Y₁₀Ga₃Sb₃(101̄1) surface [P6̄2m], YGa-terminated, with YSb beneath and, on the other side, YSb-terminated, with Y beneath by DFT (r2SCAN) -> mean E_surf 1.14 J/m2, mean tensile surface stress averaged over in-plane directions 0.4 N/m
trigonal Cu₂GaAlO₄ [P3̄m1], Ho-for-Cu substitution by r2SCAN with HSE06 band edges (remark: further charges may be stable) -> number of unpaired spins in the +2 charge state (4f electrons not counted) 0.00, number of unpaired spins in the +1 charge state (4f electrons not counted) 1, number of unpaired spins in the 0 charge state (4f electrons not counted) 0.00